Simulation summary

Formula  System  Functional  Remark  Result
TiN(100) (clean surface)  reaction [CH3O3S]* + Ru(tmm)(CO)3 → [CH3O3S]Ru(tmm)(CO)2* + CO (Ru(tmm)(CO)3 = tricarbonyl(trimethylenemethane)ruthenium) at a full inhibitor layer of methanesulfonic acid (bound by MeSO3H → CH3SO3* + ½ H2; 5.6 per nm²), less one molecule per cell,, surface cell area 1.78 nm²  rev-vdW-DF2//r2SCAN+rVV10  not checked against measurements; its electronic state is in doubt  reaction energy (from the separated reactants to the adsorbed products) 0.34 eV
amorphous Al2O3 with 7.2 OH/nm²  reaction C4H11O3Si* + H2 → Si(nBu)(OH)3 + H* at a full inhibitor layer of butyltrihydroxysilane (bound by Si(nBu)(OH)3 + OH* → SiC4H11O3* + H2O; 3.6 per nm²), 1.11 nm² slab cell, gas phase at 10 Pa  transition-state theory on ωB97M-V//r2SCAN+rVV10  r2SCAN+rVV10 missed its lab check on layers' densities and losses; one patch of a glass that a learned potential made; the slab has a lower form  Arrhenius activation energy of the reaction from the adsorbed state (250 °C) 2.35 eV; log10 of the rate constant of the reaction from the adsorbed state in s⁻¹ (250 °C) -13.8; log10 of the reverse rate constant in s⁻¹ (250 °C) 7.1; Arrhenius activation energy of desorption of the gaseous product (250 °C) 1.10 eV; log10 of the rate constant of desorption of the gaseous product in s⁻¹ (250 °C) 9.9; log10 of the reaction probability per collision (250 °C) -26.4
clean (110) surface of molybdenum  reaction MoO2Cl2 → MoO2Cl2* (between the inhibitors) at a full inhibitor layer of butanethiol (bound by BuSH → C4H9S* + ½ H2; 5.9 per nm²), less one molecule per cell,, 1.54 nm² slab cell, gas phase at 10 Pa  transition-state theory on rev-vdW-DF2//r2SCAN+rVV10  not checked against measurements; from a constrained structure, not a true saddle; the adsorbed precursor is ionized, so this holds only at about one per cell; the top may be a constrained point on the way into the layer; with estimated vibrations  log10 of the net rate per site in s⁻¹, ignoring competing reactions (250 °C) 2.1; log10 of the net rate per site in s⁻¹, ignoring competing reactions (400 °C) 1.5; log10 of the net rate per site in s⁻¹, ignoring competing reactions (550 °C) 1.2
amorphous HfO2 with 6.7 OH/nm²  reaction O-H* + HfCl4 → O-HfCl3* + HCl at a full inhibitor layer of butyl(dimethylamino)dimethylsilane (bound by SiMe2(nBu)(NMe2) + H* → SiC6H15* + C2H7N; 2.5 per nm²), surface cell area 1.19 nm²  r2SCAN+rVV10  one patch of a glass that a learned potential made  Bader charge of the reacting O atom at the transition state -1.30 e; Bader charge of the reacting H atom at the transition state 0.41 e; Bader charge of the reacting Hf atom at the transition state 2.54 e; Bader charge of the reacting Cl atom at the transition state -0.46 e
bare C54-phase TiSi2(001)  reaction C4H10O3P* + H2O → BuPO3H2 + OH* at a full inhibitor layer of butylphosphonic acid (bound by BuPO3H2 → PC4H10O3* + H*; 3.8 per nm²), 1.57 nm² slab cell, gas phase at 10 Pa  transition-state theory on r2SCAN+rVV10  this method missed its lab check on layers' densities and losses; includes a rearrangement of the surface; the saddle may be that of another motion; the slab has a lower form  Arrhenius activation energy of the reaction from the adsorbed state (250 °C) 0.94 eV; log10 of the prefactor of the reaction from the adsorbed state in s⁻¹ (250 °C) 13.7; log10 of the rate constant of the reaction from the adsorbed state in s⁻¹ (250 °C) 4.7
bare Cu(111)  Hf(NO3)4 adsorbed on a full inhibitor layer of aniline (bound by aniline → C6H6N* + ½ H2; 5.4 per nm²), less one molecule per cell,, 1.48 nm² cell, gas at 10 Pa  transition-state theory on r2SCAN+rVV10  not checked against measurements; with estimated vibrations  log10 of the equilibrium fractional coverage by the intact molecule, ignoring reactions (250 °C) -9.9
methyl-terminated amorphous SiO2 with residual OH (2.8 Si-CH3 and 1.4 OH per nm²), a model of SiOCH  reaction O-H* + Al(iBu)3 → O-Al(iBu)2* + isobutane (Al(iBu)3 = triisobutylaluminium) at a full inhibitor layer of (dimethylamino)trimethylsilane (bound by SiMe3(NMe2) + H* → SiC3H9* + C2H7N; 0.7 per nm²), 1.45 nm² slab cell, gas phase at 10 Pa  transition-state theory on r2SCAN+rVV10  not checked against measurements; one patch of a glass that a learned potential made; the slab may have a lower form; with estimated vibrations  log10 of the net rate per site in s⁻¹, ignoring competing reactions (150 °C) -11.3; log10 of the net rate per site in s⁻¹, ignoring competing reactions (250 °C) -9.9; log10 of the net rate per site in s⁻¹, ignoring competing reactions (350 °C) -8.9
β-Si3N4(0001) with 6.0 OH and 6.0 NH per nm², carrying the product of O-H* + RuCpEt(CO)2 → O-Ru(C5H5)(CO)2* + C2H6  reaction Ru(C5H5)(CO)2* + H2 → RuH(CO)2* + CpH, surface cell area 1.50 nm²  ωB97M-V//r2SCAN+rVV10  not checked against measurements; the slab has a lower form  reaction energy (from the separated reactants to the adsorbed products) 0.25 eV; reaction energy (from the separated reactants to the separated products) 1.67 eV; reaction energy (from the separated reactants to the separated products, with the surface annealed) 1.20 eV; desorption energy of the gaseous product 1.42 eV
clean (110) surface of tungsten  methoxo(methyl)bis(methylcyclopentadienyl)hafnium adsorbed on a full inhibitor layer of butanethiol (bound by BuSH → C4H9S* + ½ H2; 6.1 per nm²), surface cell area 1.48 nm²  r2SCAN+rVV10  not checked against measurements  molecular adsorption energy (negative if bound) -0.57 eV
bare Ir(111)  reaction RuCp2 → C10H9Ru* + H* (by C-H scission; RuCp2 = bis(cyclopentadienyl)ruthenium), 1.02 nm² cell  optB88-vdW//r2SCAN+rVV10  r2SCAN+rVV10 missed its lab check on barriers; a higher saddle may lie on the way; crowded by its periodic images; the adsorbed molecule has a nearly broken bond  activation barrier (from the adsorbed state) 1.48 eV
Ru(0001) slab carrying a complete H adlayer in the fcc hollows  reaction Ru(tmm)(CO)3 → Ru(CO)3* + tmm* (Ru(tmm)(CO)3 = tricarbonyl(trimethylenemethane)ruthenium), 1.01 nm² slab cell, gas phase at 10 Pa  transition-state theory on optB88-vdW//r2SCAN+rVV10  r2SCAN+rVV10 missed its lab check on sticking probabilities; another reaction may be faster; the product can fall back, so it assumes a further step that takes 1 s; the saddle may be that of another motion; with estimated vibrations  log10 of the net rate per site in s⁻¹, ignoring competing reactions (150 °C) -21.3; log10 of the net rate per site in s⁻¹, ignoring competing reactions (250 °C) -19.9; log10 of the net rate per site in s⁻¹, ignoring competing reactions (350 °C) -18.9; log10 of the net rate per site in s⁻¹, ignoring competing reactions (450 °C) -18.1
clean (0001) surface of cobalt  H2 adsorbed on a full inhibitor layer of 3-hexyne (bound by hexyne → C6H9* + ½ H2; 3.4 per nm²), 1.47 nm² slab cell, gas phase at 10 Pa  transition-state theory on optB88-vdW//r2SCAN+rVV10  r2SCAN+rVV10 missed its lab check on layers' densities and losses  log10 of the equilibrium fractional coverage by the intact molecule, ignoring reactions (250 °C) -6.8
hydroxylated monoclinic ZrO2(-111) with 4.5 bridging OH nm⁻²  reaction Ru(acac)2(CO)2 → Ru(acac)(CO)2* + acac* (Ru(acac)2(CO)2 = bis(acetylacetonato)dicarbonylruthenium), surface cell area 1.33 nm²  HSE06-D3(BJ)//r2SCAN+rVV10  r2SCAN+rVV10 missed its lab check on barriers; a higher saddle may lie on the way  transition-state energy (relative to the separated reactants) -1.06 eV
clean (111) surface of rhodium  MoCl5 adsorbed on a full inhibitor layer of butanethiol (bound by BuSH → C4H9S* + ½ H2; 7.0 per nm²), less one molecule per cell,, 0.99 nm² slab cell, gas phase at 10 Pa  transition-state theory on r2SCAN+rVV10  not checked against measurements; each molecule is taken to wait as the bound ion; r2SCAN+rVV10's magnetism here may be an artefact; the adsorbed precursor is ionized, so this holds only at about one per cell; the reference layer relaxed to a lower form; with estimated vibrations  log10 of the equilibrium fractional coverage by the intact molecule, ignoring reactions (400 °C) -3.4
(2×1)-reconstructed Si0.5Ge0.5(100) with each dimer atom capped by one H  reaction Si-H* + MoO2Cl2 → Si-Cl* + MoHO2Cl, 1.22 nm² slab cell, gas phase at 10 Pa  transition-state theory on rev-vdW-DF2//r2SCAN+rVV10  this method missed its lab check on sticking probabilities; one random arrangement of the alloy; with estimated vibrations  log10 of the net rate per site in s⁻¹, ignoring competing reactions (150 °C) -6.9; log10 of the net rate per site in s⁻¹, ignoring competing reactions (250 °C) -5.7; log10 of the net rate per site in s⁻¹, ignoring competing reactions (350 °C) -4.8; log10 of the net rate per site in s⁻¹, ignoring competing reactions (450 °C) -4.2
wurtzite CoO(0001) with 5.7 bridging OH per nm² (a model of native cobalt oxide)  reaction O-H* + RuCpEt(CO)2 → O-Ru(C5H5)(CO)2* + C2H6 (RuCpEt(CO)2 = dicarbonyl(cyclopentadienyl)(ethyl)ruthenium), surface cell area 1.40 nm²  HSE06-D3(BJ)//r2SCAN+rVV10  not checked against measurements  reaction energy (from the separated reactants to the adsorbed products) -0.36 eV; reaction energy (from the separated reactants to the separated products) 0.06 eV; desorption energy of the gaseous product 0.42 eV
amorphous Ta2O5 with 4.7 OH/nm²  tricarbonyl(trimethylenemethane)ruthenium adsorbed on a full inhibitor layer of butylphosphonic acid (bound by BuPO3H2 + OH* → PC4H10O3* + H2O; 4.7 per nm²), surface cell area 1.27 nm²  transition-state theory on HSE06-D3(BJ)//r2SCAN+rVV10  not checked against measurements; one patch of a glass that a learned potential made; the slab has a lower form; with estimated vibrations  log10 of the rate constant of molecular desorption in s⁻¹ (150 °C) 12.8
amorphous InGaZnO4 with 6.9 OH/nm²  reaction O-H* + RuCp2 → O-Ru(C5H5)* + CpH (RuCp2 = bis(cyclopentadienyl)ruthenium), 1.16 nm² slab cell, gas phase at 10 Pa  transition-state theory on r2SCAN+rVV10  this method missed its lab check on sticking probabilities; one patch of a glass that a learned potential made; the product can fall back, so it assumes a further step that takes 1 s; the slab has a lower form; with estimated vibrations  log10 of the net rate per site in s⁻¹, ignoring competing reactions (150 °C) -15.4; log10 of the net rate per site in s⁻¹, ignoring competing reactions (250 °C) -12.0; log10 of the net rate per site in s⁻¹, ignoring competing reactions (350 °C) -9.3; log10 of the net rate per site in s⁻¹, ignoring competing reactions (450 °C) -7.6
Cu2O(100) with 5.6 bridging OH per nm² (a model of copper's native oxide), carrying the product of O-H* + Ru(EtCp)(dmpd) → O-Ru(EtCp)* + Hdmpd  H2 adsorbed, surface cell area 1.43 nm²  transition-state theory on rev-vdW-DF2//r2SCAN+rVV10  not checked against measurements; the precursor's own reaction is doubtful  log10 of the rate constant of molecular desorption in s⁻¹ (350 °C) 13.1; log10 of the rate constant of molecular desorption in s⁻¹ (450 °C) 13.1